Computed values

1. IrTaBa (P4/nmm): PET-MAD-S 1.6 (machine-learned potential) V/N 29 Å³/atom
2. Sn$_{3}$Se$_{4}$S$_{2}$ (Cm): rev-vdW-DF2 V/N 25 Å³/atom
3. Cu$_{3}$Ni (R$\bar{3}$m): HSE06 V/N 12 Å³/atom
4. GaAlN2 (Pna21): PET-OMAD-S (machine-learned potential) V/N 11 Å³/atom
5. MnNi2 (I41/amd): MEAM (force field) V/N 11 Å³/atom
6. Ti3MoGa2 (Cmmm): r2SCAN V/N 16 Å³/atom
7. InBP2 (R3m): PET-MAD-S 1.6 (machine-learned potential) V/N 18 Å³/atom
8. PdIrCa$_{2}$N$_{2}$ (Pmmm): PET-OMat-S (machine-learned potential) V/N 17 Å³/atom
9. AgYSe$_{2}$ (P$\bar{3}$m1): HSE06 V/N 24 Å³/atom
10. TlHgF$_{6}$ (P$\bar{1}$): rev-vdW-DF2 V/N 16 Å³/atom
11. Si$_{2}$AsNO (P2$_{1}$): LAK V/N 16 Å³/atom
12. Al$_{2}$Fe$_{2}$La$_{2}$C (C2/m): MACE-MPA-0 (machine-learned potential) (remark: doubtful: it relaxed to a cell whose proportions differ from the given one's by over 8%) V/N 19 Å³/atom
13. Cu$_{2}$AuI$_{2}$Br$_{2}$ (Cmm2): GFN1-xTB (tight binding) V/N 31 Å³/atom
14. RuCo$_{3}$Ni$_{2}$Si$_{4}$ (P2/m): MACE-MPA-0 (machine-learned potential) V/N 12 Å³/atom
15. PdCsBr$_{3}$ (C2/m): HSE06 V/N 40 Å³/atom
16. NiCo$_{3}$SiGe (Pmn2$_{1}$): MACE-MPA-0 (machine-learned potential) V/N 11 Å³/atom